r2SCAN+rVV10 with HSE06 band edges run on bilayer with arsenene on top of SnSb₂Te₄ (remark: this method failed a lab check: barrier for holes) finished: hole barrier from the lower sheet into the upper = 0.673 eV
r2SCAN+rVV10 with HSE06 band edges run on bilayer with ZrSSe on top of WSSe (remark: this method failed a lab check: barrier for holes) finished: hole barrier from the lower sheet into the upper = 1.05 eV
r²SCAN run on Fe3Ti on amorphous Al2O3 (remark: a learned potential made the glass; this method failed a lab check: effective work function on HfO₂) finished: effective work function = 4.11 eV
r2SCAN+rVV10 run on TaTe₄ (100) [P4/mcc] on a ZrO₂ (111̄) [P2₁/c] substrate finished: shortest distance across = 3.13 Å, interface dipole = -0.505 eV
r2SCAN+rVV10 run on Al (111) [Fm3̄m] on a PdHg (110) [P4/mmm] substrate finished: work of separation = 2.33 J/m², shortest distance across = 2.43 Å, contact potential = -0.408 eV
r2SCAN+rVV10 run on I-42d CdSiAs2(110) on R-3m RbSmSe2(10-11) finished: work of separation = 0.400 J/m², shortest distance across = 2.34 Å, interface dipole = 1.76 eV
r2SCAN+rVV10 run on two-layer PbBi₂S₄ finished: normal stiffness = 36.1 GPa/nm, shear stiffness = 16.4 GPa/nm, gap between the layers' outermost nuclei = 2.76 Å
r2SCAN+rVV10 run on C (0001) [P6₃/mmc] on an IrF₃ (0001) [R3̄c] substrate finished: shortest distance across = 2.36 Å, interface dipole = -2.51 eV
r2SCAN+rVV10 run on SrTiO₃ (100) [Pm3̄m] on a TbN (100) [Fm3̄m] substrate finished: work of separation = 1.39 J/m², shortest distance across = 1.99 Å, interface dipole = 1.47 eV
r2SCAN+rVV10 run on NdPt₂ (111) [Fd3̄m] on a La₂SiO₅ (010) [P2₁/c] substrate finished: shortest distance across = 2.31 Å, interface dipole = 1.21 eV
r2SCAN+rVV10 run on VRh₃ (100) [Pm3̄m] on a RuAs₂ (101) [Pnnm] substrate, fit 2 finished: shortest distance across = 2.39 Å, interface dipole = 0.263 eV
r2SCAN with HSE06 band edges run on BeTi/a-ZrO₂ (remark: a learned potential made the glass; doubtful) finished: hole barrier = 4.12 eV
HSE06 with spin-orbit coupling where it matters, averaged at 300 K, over all directions run on B₂AsP (space group I4̄2d) finished: mean hole mass in HSE06 = 0.39 mₑ
r2SCAN+rVV10 run on R-3m Sb(0001) on P63/mmc MoS2(0001) (remark: this method failed a lab check: work of separation) finished: work of separation = 0.280 J/m²
r2SCAN+rVV10 run on F-43m CuCl(110) on Cmcm Ta3N5(001) finished: work of separation = 1.29 J/m², shortest distance across = 1.93 Å, interface dipole = 1.43 eV
r2SCAN+rVV10 run on bilayer La2GeI2 (group 166) finished: work of separation = 0.204 J/m², shear stiffness = 9.09 GPa/nm, gap between the layers' outermost nuclei = 3.36 Å
HSE06 + spin-orbit coupling run on GaAsSb (62.5% Sb)/InAlAs (43.75% In) heterostructure, coherently strained to (001)-oriented InP finished: electron barrier from the first layer into the second = 0.0557 eV, hole barrier from the first layer into the second = 0.824 eV, calculated first layer's gap = 0.648 eV, calculated second layer's gap = 1.53 eV
r2SCAN+rVV10 run on BiTaO₄ (110) [Pnna] on a SiO₂ (011̄1) [P3₂21] substrate, fit 2 finished: work of separation = 1.91 J/m², shortest distance across = 1.61 Å, interface dipole = -0.643 eV
r2SCAN+rVV10 with HSE06 band edges run on P63mc GaN(10-10) on R-3c AlF3(01-12) finished: valence offset (film less substrate) = 5.26 eV, conduction offset (film less substrate) = -2.29 eV
r2SCAN+rVV10 run on NbN (101̄0) [P6̄m2] on a KH (100) [Fm3̄m] substrate, fit 2 finished: shortest distance across = 2.96 Å, interface dipole = 1.59 eV
r2SCAN+rVV10 run on SrO (100) [Fm3̄m] on an AlAs (100) [F4̄3m] substrate finished: work of separation = 1.31 J/m², shortest distance across = 1.78 Å, interface dipole = -3.70 eV
r2SCAN+rVV10 with HSE06 band edges run on GaSb (100) [F4̄3m] covered by SrZrO₃ (100) [Pm3̄m], fit 2 finished: valence offset (film less substrate) = -3.15 eV, conduction offset (film less substrate) = 1.08 eV
r2SCAN+rVV10 run on AuZn (100) [Pm3̄m] on a Tl₂BeF₄ (001) [Pnma] substrate finished: shortest distance across = 1.98 Å, interface dipole = 0.640 eV
r2SCAN+rVV10 run on Zn (0001) [P6₃/mmc] on a Rb₂Se (111) [Fm3̄m] substrate (remark: this method failed a lab check: work of separation) finished: work of separation = 0.368 J/m²
r2SCAN+rVV10 run on Al₄CO₄ (010) [Cmc2₁] on a LaCrO₃ (110) [Pnma] substrate finished: work of separation = 2.74 J/m², shortest distance across = 1.76 Å, interface dipole = 1.74 eV
r2SCAN+rVV10 with HSE06 band edges run on SrTiO₃ (110) [Pm3̄m] covered by GeSe (001) [Pnma] finished: valence offset (film less substrate) = 2.54 eV, conduction offset (film less substrate) = 0.538 eV
HSE06, as a correction to r2SCAN run on AuIn₃O₆ (space group P1̄), (1 1 0) slab finished: ionisation energy by HSE06 = 7.18 eV, electron affinity by HSE06 = 4.60 eV
r2SCAN+rVV10 run on Pca21 CoAsS(010) on F-43m GaP(100) finished: work of separation = 1.10 J/m², shortest distance across = 2.44 Å, interface dipole = 0.488 eV
r2SCAN+rVV10 run on YSi₂ (001) [I4₁/amd] on a Ru (101̄1) [P6₃/mmc] substrate, fit 4 finished: work of separation = 4.58 J/m², shortest distance across = 2.26 Å, contact potential = -0.519 eV
r2SCAN+rVV10 run on Gd₂Ti₂O₇ (100) [Fd3̄m] on a CdAs₂O₆ (101̄0) [P3̄1m] substrate finished: work of separation = 1.55 J/m², shortest distance across = 1.84 Å, interface dipole = -1.71 eV
r²SCAN run on CaHg₃ (space group P6₃/mmc) finished: work of adhesion to Al(111) by r2SCAN = 1.05 J/m²
r2SCAN+rVV10 run on P6/mmm TiB2(0001) on Pmn21 Cu2MgSiS4(010), fit 2 (remark: this method failed a lab check: work of separation) finished: work of separation = 2.62 J/m²